Computed values

orthorhombic LaFeSi₂ (Cmcm) / r2SCAN meta-GGA / volume: 18.6 Å³ per atom
trigonal ordered NiTe₀.₅S₀.₅ (P3̄m1) / r2SCAN+rVV10 / magnetic moment: 0.00 μB per atom
NiV11O18 (P1) / HSE06 hybrid DFT / magnetic moment: 0.10 μB per atom
orthorhombic CrRu₆Ga₄Al (Immm) / r2SCAN meta-GGA / bulk modulus: 220 GPa
SrNi4Si (P3) / r2SCAN meta-GGA (remark: the magnetic order is undecided) / largest atomic moment: 0.78 μB / magnetisation: 0.16 T / size of the spin polarisation at Fermi level: 36 %
trigonal MgMn₂Rh₂P₄ (P3̄m1) / r2SCAN+rVV10 / largest atomic moment: 2.91 μB / magnetisation: 0.00 T / size of the spin polarisation at Fermi level: 0.00 % / lead of parallel spins over the best other order: -181 meV per magnetic atom
monoclinic As₂TeS₂ (Cm), (001) surface / r2SCAN+rVV10 (remark: may be polar) / surface energy: 0.20 J/m²
trigonal MnAl₂Ge₂ (P3̄m1) / r2SCAN meta-GGA / density: 4.50 g/cm³ / energy above competing phases: 164 meV/atom / cohesive energy: 3.63 eV/atom / states at Fermi level: 0.14 per eV per atom
monoclinic MgTi₂V₂N₅ (C2/m) / r2SCAN meta-GGA / formation energy: -1.54 eV per atom
tetragonal Ti₅CoC₅ (P4/nmm) / r2SCAN meta-GGA / volume: 10.3 Å³ per atom
tetragonal SrBeI₄ (I4₁/a) / r2SCAN meta-GGA / bulk modulus: 24 GPa
orthorhombic Rb₂PdCr₂Te₄ (Fddd) / r2SCAN+rVV10 / density: 5.06 g/cm³ / energy above competing phases: 69 meV/atom / cohesive energy: 3.28 eV/atom
ScGa2 (P6/mmm) / r2SCAN+rVV10 / density: 5.90 g/cm³ / cohesive energy: 4.06 eV/atom / states at Fermi level: 0.362 per eV per atom
Ta27Os18C26 (P3) / r2SCAN meta-GGA / formation energy: -0.48 eV per atom
rhombohedral BC₆N (R3m) / HSE06 hybrid DFT / calculated band gap: 4.99 eV
KFe3Mo2O11 (P321) / r2SCAN+U / formation energy: -1.77 eV per atom
Co6Pd3C (P63/mmc), double counting: fixed, bands: r2scan, kelvin: 600 / r2SCAN+DMFT at 600 K with a fixed double counting, paramagnetic / paramagnet's gap by DMFT: 0.0 eV / paramagnet's largest lasting local moment along one axis by DMFT: 1.00 μB / largest instantaneous local moment along one axis by DMFT: 1.68 μB
rhombohedral InSbTe (R3̄m) / r2SCAN+rVV10 / shear modulus: 14 GPa / Young's modulus: 34 GPa
monoclinic Zn₂CrS₄ (C2/m) / r2SCAN+rVV10 / calculated band gap: 0.50 eV
monoclinic RuSF₂ (P2₁) / r2SCAN+rVV10 / density: 4.85 g/cm³ / energy above competing phases: 38 meV/atom / cohesive energy: 4.34 eV/atom / states at Fermi level: 0.07 per eV per atom
rhombohedral MgFeInO₄ (R3m) / r2SCAN+U / bulk modulus: 164 GPa
tetragonal CoAlB (I4̄m2) / r2SCAN meta-GGA / volume: 9.6 Å³ per atom
triclinic LiSi₃BO₈ (P1̄) / r2SCAN meta-GGA / calculated band gap: 6.48 eV
Ca4MgCdNiS7 (R3m) / HSE06 hybrid DFT / calculated least direct gap: 2.66 eV